Computed values

otherwise H-covered Si(001)-2×1, with its top layer of Ge, reaction SiH2* → Si* + H2(g) (elimination from an adsorbed fragment; the group's H leaves with one of its own H atoms) bridging neighbouring atoms of two dimers in one row (Ge and Ge), 2.36 nm² cell by transition-state theory on HSE06-D3(BJ)//r²SCAN+rVV10 (remark: not checked against measurements) => common logarithm of the reaction rate constant over the barrier (s⁻¹) at T = 400 °C -1.0, common logarithm of the reaction rate constant over the barrier (s⁻¹) at T = 600 °C 2.4, common logarithm of the reaction rate constant over the barrier (s⁻¹) at T = 800 °C 4.5, common logarithm of the reaction rate constant over the barrier (s⁻¹) at T = 1000 °C 6.0
Si(001)-(2×1)-H surface with SB steps (rebonded), reaction Si3H8(g) + H* → Si2H5* + SiH4(g) (exchange with a surface group; the molecule's Si atom gives one of its own H atoms to the leaving group, and takes the surface's) at a surface Si atom that is rebonded to a step, surface cell area 4.73 nm² by transition-state theory on r²SCAN+rVV10 (remark: not checked against measurements) => log10 of the rate constant in s⁻¹ from the adsorbed state at 800 °C 4.0, log10 of the rate constant in s⁻¹ from the adsorbed state at 1000 °C 5.3
bare Si0.25Ge0.75(001)-2×1 surface, reaction AsH3(g) → AsH2* + H* (dissociative adsorption) at the two atoms of one dimer (bare Si and bare Si), surface cell area 2.51 nm² by transition-state theory on HSE06-D3(BJ)//r²SCAN+rVV10 (remark: r2SCAN+rVV10 missed its lab check on barriers; one random arrangement of the alloy) => log10 of the rate constant in s⁻¹ from the adsorbed state at 300 °C 6.9, log10 of the rate constant in s⁻¹ from the adsorbed state at 400 °C 7.8, log10 of the rate constant in s⁻¹ from the adsorbed state at 500 °C 8.4
otherwise H-covered AlN(0001), reaction NH2* + H* → NH* + H2(g) (elimination from an adsorbed fragment; the group's H leaves with the other site's H) at two neighbouring top atoms (Al-NH2 and Al-H), H on three top atoms in four, 1.00 nm² cell by transition-state theory on HSE06-D3(BJ)//r²SCAN+rVV10 (remark: not checked against measurements; the surface rearranged as it relaxed) => common logarithm of the reaction rate constant over the barrier (s⁻¹) at T = 1100 °C 8.0, common logarithm of the reaction rate constant over the barrier (s⁻¹) at T = 1350 °C 8.8, common logarithm of the reaction rate constant over the barrier (s⁻¹) at T = 1600 °C 9.4
clean Si(001)-2×1, with one Sb atom just under the site, reaction SiH4(g) → SiH3* + H* (dissociative adsorption) at the two atoms of one dimer (bare Si and bare Si), 2.36 nm² cell by transition-state theory on HSE06-D3(BJ)//r²SCAN+rVV10 (remark: r2SCAN+rVV10 missed its lab check on barriers; a barrierless path may exist; its electronic state is in doubt) => log10 of the rate constant in s⁻¹ from the adsorbed state at 800 °C 10.3, log10 of the rate constant in s⁻¹ from the adsorbed state at 1000 °C 10.6
amorphous Si2N2O with NH2, OH and NH surface densities of 1.7, 3.4 and 3.4 nm⁻², respectively, etch step (*NH)2(*O)SiF + HF(g) + H2O(g) → (*NH)2SiF2 + *OH + H2O(g) (HF breaking the Si-O back bond, with H2O as the proton's relay), at the Si initially coordinated to one F (1.59 Å), one O (1.64 Å) and two N (1.69, 1.71 Å), cleavage of its 1.64 Å bond, 1.18 nm² surface cell by transition-state theory on RPBE//r²SCAN+rVV10 (remark: r2SCAN+rVV10 missed its lab check on barriers; a lower path may exist; its edge-sharing tetrahedra may be unusually reactive; one patch of a glass that a learned potential made; one site of one small amorphous model; the surface is metastable, as it has a lower form) => log10 of the rate constant in s⁻¹ for reaction from the adsorbed state at 25 °C -25.4, log10 of the rate constant in s⁻¹ for reaction from the adsorbed state at 250 °C -9.5
otherwise H-covered Si0.75Ge0.25(001)-2×1, strained to the lattice of Si (−1.0%), reaction Si2H6(g) → SiH3* + SiH3* (dissociative adsorption) at the two atoms of one dimer (bare Si and bare Si), 2.36 nm² cell by transition-state theory on ωB97M-V//r²SCAN+rVV10 with a CCSD(T) cluster correction (remark: r2SCAN+rVV10 missed its lab check on barriers; one random arrangement of the alloy) => log10 of the rate constant in s⁻¹ from the adsorbed state at 800 °C 9.5, log10 of the rate constant in s⁻¹ from the adsorbed state at 1000 °C 10.0
uncovered GaAs(110) surface, reaction HfCl4 → HfCl3* + Cl* (dissociative adsorption), surface cell area 1.35 nm² by transition-state theory on r²SCAN+rVV10 (remark: this method missed its lab check on barriers) => log10 of the rate constant in s⁻¹ from the adsorbed state at 100 °C 6.2, log10 of the rate constant in s⁻¹ from the adsorbed state at 200 °C 7.5, log10 of the rate constant in s⁻¹ from the adsorbed state at 300 °C 8.4, log10 of the rate constant in s⁻¹ from the adsorbed state at 400 °C 9.1
(0001) surface of β-Si3N4 covered by 6.0 NH2 and 6.0 NH per nm², reaction N-HfCl3* + N2H4 → N-HfCl2(NHNH2)* + HCl (co-reactant's ligand exchange; following N-H* + HfCl4 → N-HfCl3* + HCl; the grafted Hf is bonded to one N and three NH2 of the surface), surface cell area 1.50 nm² by transition-state theory on rev-vdW-DF2//r²SCAN+rVV10 (remark: r2SCAN+rVV10 missed its lab check on barriers; a higher saddle may lie on the way; the products lie above the transition state) => log10 of the rate constant in s⁻¹ from an intermediate at 300 °C 4.1, log10 of the rate constant in s⁻¹ from an intermediate at 400 °C 5.4
hydroxylated α-Al2O3(0001), with 15.3 bridging OH per nm², reaction O-H* + O-SiH2(NEt2)* → (O)2SiH2* + HNEt2 (later ligand exchange; following O-H* + SiH2(NEt2)2 → O-SiH2(NEt2)* + HNEt2; the grafted Si is bonded to one O of the surface), 1.37 nm² cell by transition-state theory on RPBE//r²SCAN+rVV10 (remark: r2SCAN+rVV10 missed its lab check on barriers; a higher saddle may lie on the way) => common logarithm of the reaction rate constant over the barrier (s⁻¹) at T = 100 °C -0.3, common logarithm of the reaction rate constant over the barrier (s⁻¹) at T = 200 °C 2.3, common logarithm of the reaction rate constant over the barrier (s⁻¹) at T = 300 °C 4.0, common logarithm of the reaction rate constant over the barrier (s⁻¹) at T = 400 °C 5.2
bilayer-stepped 4H-SiC(000-1), otherwise H-saturated, reaction SiH2(g) + CH3* → CH2(SiH3)* (insertion in a surface bond) at a surface Si atom at a step's edge, H* on an Si next to the site, 2.62 nm² cell by transition-state theory on r²SCAN+rVV10 (remark: not checked against measurements) => log10 of the rate constant in s⁻¹ from the adsorbed state at 1100 °C 9.3, log10 of the rate constant in s⁻¹ from the adsorbed state at 1350 °C 9.8
hydroxylated rutile SnO2 (110) surface with terminal and bridging OH densities of 4.7 and 4.7 nm⁻² respectively, reaction O-H* + MoO2Cl2 → O-MoO2Cl* + HCl (first ligand exchange), surface cell area 1.29 nm² by transition-state theory on ωB97M-V//r²SCAN+rVV10 (remark: r2SCAN+rVV10 missed its lab check on barriers; sensitive to the slab's thickness) => log10 of the rate constant in s⁻¹ from the adsorbed state at 400 °C 8.2
bare Ru(0001), reaction ZnEt* → Zn* + Et* (further dissociation; following ZnEt2 → ZnEt* + Et*; the grafted Zn is bonded to three Ru of the surface), 1.01 nm² cell by transition-state theory on rev-vdW-DF2//r²SCAN+rVV10 (remark: not checked against measurements) => common logarithm of the reaction rate constant over the barrier (s⁻¹) at T = 100 °C 6.5, common logarithm of the reaction rate constant over the barrier (s⁻¹) at T = 200 °C 7.7, common logarithm of the reaction rate constant over the barrier (s⁻¹) at T = 300 °C 8.5, common logarithm of the reaction rate constant over the barrier (s⁻¹) at T = 400 °C 9.0
Mo(110) + 0.9 F nm⁻² (terrace), etch step *MoO + *F → MoOF(g) (the Mo is an adatom, and takes F from the terrace), surface unit cell of 1.12 nm² by transition-state theory on RPBE//r²SCAN+rVV10 (remark: not checked against measurements; a higher saddle may lie on the way; the products lie above the transition state) => log10(k [s⁻¹]) of the activated step at 25 °C 9.9, log10(k [s⁻¹]) of the activated step at 250 °C 11.2, log10(k [s⁻¹]) of the activated step at 600 °C 11.8
bare m-HfO2(-111) surface, ligand transfer O* + SOCl2 → O-SOCl* + Cl*, which hands Cl to a top Hf atom (originally bonded to 6 O), surface unit cell of 1.31 nm² by transition-state theory on r²SCAN+rVV10 (remark: not checked against measurements; a higher saddle may lie on the way; the ligand ends on another atom; the saddle covers only a later part of the step) => log10 of the rate constant (s⁻¹) from the adsorbed state at 150 °C 11.7, log10 of the rate constant (s⁻¹) from the adsorbed state at 250 °C 11.9, log10 of the rate constant (s⁻¹) from the adsorbed state at 350 °C 12.0
amorphous form of AlF3, ligand transfer F* + AlCl(CH3)2 → CH3* + AlFCl(CH3), which hands CH3 to a top Al atom (originally bonded to 5 F), surface unit cell of 1.39 nm² by transition-state theory on r²SCAN+rVV10 (remark: this method missed its lab check on barriers; a higher saddle may lie on the way; one site of one small amorphous model; the barrier may be largely the molecule's release from another site; the products lie above the transition state) => log10 of the rate constant (s⁻¹) from the adsorbed state at 150 °C -3.1, log10 of the rate constant (s⁻¹) from the adsorbed state at 250 °C -0.1, log10 of the rate constant (s⁻¹) from the adsorbed state at 350 °C 2.0
Ti(0001) + 0.8 F nm⁻² (terrace), etch step *TiF2 + *F → TiF3(g) (the Ti is an adatom, and takes F from the terrace), surface unit cell of 1.19 nm² by transition-state theory on RPBE//r²SCAN+rVV10 (remark: not checked against measurements; its electronic state is in doubt; r2SCAN+rVV10's magnetism here may be an artefact; the products lie above the transition state) => log10(k [s⁻¹]) of the activated step at 25 °C 2.9, log10(k [s⁻¹]) of the activated step at 250 °C 7.3, log10(k [s⁻¹]) of the activated step at 600 °C 9.6
α-cristobalite SiO2(101) surface with 4.9 single silanols/nm², etch step (*O)3SiH + HF(g) + H2O(g) → (*O)2SiHF + *OH + H2O(g) (HF breaking the Si-O back bond, with H2O as the proton's relay), 1.63 nm² supercell by transition-state theory on HSE06-D3(BJ)//r²SCAN+rVV10 with a ωB97M-V cluster correction (remark: r2SCAN+rVV10 missed its lab check on barriers; the products lie above the transition state) => log10 of the rate constant in s⁻¹ for reaction from the adsorbed state at 25 °C -8.0, log10 of the rate constant in s⁻¹ for reaction from the adsorbed state at 250 °C 0.3, log10 of the rate constant in s⁻¹ for reaction from the adsorbed state at 600 °C 4.7
otherwise hydrogen-covered GaN (0001) face with a single Sc atom incorporated at the closest equivalent outermost-layer site not directly bonded to the reaction center, reaction NH2* + H* → NH3(g) (recombinative desorption) at two neighbouring top atoms (Ga-NH2 and Ga-H), θ_H = 0.75 ML, cell area 1.05 nm² by transition-state theory on HSE06-D3(BJ)//r²SCAN+rVV10 (remark: r2SCAN+rVV10 missed its lab check on barriers; the products lie above the transition state; the surface rearranged as it relaxed) => common logarithm of the reaction rate constant over the barrier (s⁻¹) at T = 700 °C 1.4, common logarithm of the reaction rate constant over the barrier (s⁻¹) at T = 900 °C 3.5, common logarithm of the reaction rate constant over the barrier (s⁻¹) at T = 1100 °C 5.0
Ge(111):H (1 H per top Ge), etch step (*Ge)3Ge(OH) + HF(g) → (*Ge)2GeF(OH) + *GeH (HF breaking the Ge-Ge back bond), 1.25 nm² supercell by transition-state theory on r²SCAN+rVV10 (remark: this method missed its lab check on barriers) => log10 of the rate constant in s⁻¹ for reaction from the adsorbed state at 25 °C -20.8, log10 of the rate constant in s⁻¹ for reaction from the adsorbed state at 250 °C -6.5, log10 of the rate constant in s⁻¹ for reaction from the adsorbed state at 600 °C 1.2
adsorbate-free Ir(111), reaction Me* → CH2* + H* (ligand's decomposition on a metal; following CH4 → Me* + H), surface cell area 1.02 nm² by transition-state theory on rev-vdW-DF2//r²SCAN+rVV10 => common logarithm of the reaction rate constant over the barrier (s⁻¹) at T = 100 °C 8.3, common logarithm of the reaction rate constant over the barrier (s⁻¹) at T = 200 °C 9.1, common logarithm of the reaction rate constant over the barrier (s⁻¹) at T = 300 °C 9.6, common logarithm of the reaction rate constant over the barrier (s⁻¹) at T = 400 °C 10.0
a-InGaZnO4 with 6.9 OH/nm², reaction O-TiCl3* + H2O → O-TiCl2(OH)* + HCl (co-reactant's ligand exchange; following O-H* + TiCl4 → O-TiCl3* + HCl; the grafted Ti is bonded to one O and one OH of the surface), surface cell area 1.16 nm² by transition-state theory on rev-vdW-DF2//r²SCAN+rVV10 (remark: r2SCAN+rVV10 missed its lab check on barriers; one patch of a glass that a learned potential made; the products lie above the transition state) => log10 of the rate constant in s⁻¹ from the adsorbed state at 300 °C 7.9, log10 of the rate constant in s⁻¹ from the adsorbed state at 400 °C 8.7
clean Si(001)-2×1 at an in-plane strain of −3.0%, reaction Ga (second layer) + Si (top layer) → Ga (top layer) + Si (second layer) (direct exchange between the top two layers; the two bonded atoms swap places directly, with no adatom or vacancy to help), surface cell area 2.22 nm² by transition-state theory on RPBE//r²SCAN+rVV10 (remark: not checked against measurements) => log10 of the rate constant in s⁻¹ from an intermediate at 400 °C 8.5, log10 of the rate constant in s⁻¹ from an intermediate at 600 °C 9.6, log10 of the rate constant in s⁻¹ from an intermediate at 800 °C 10.3, log10 of the rate constant in s⁻¹ from an intermediate at 1000 °C 10.8
Rh(111) + 9.1 F nm⁻² (terrace), etch step *RhF3 + *F → RhF4(g) (the Rh is an adatom, and takes F from the terrace), surface unit cell of 0.99 nm² by transition-state theory on RPBE//r²SCAN+rVV10 (remark: not checked against measurements; its electronic state is in doubt; r2SCAN+rVV10's magnetism here may be an artefact; the products lie above the transition state) => log10(k [s⁻¹]) of the activated step at 25 °C 10.3, log10(k [s⁻¹]) of the activated step at 250 °C 11.3, log10(k [s⁻¹]) of the activated step at 600 °C 11.8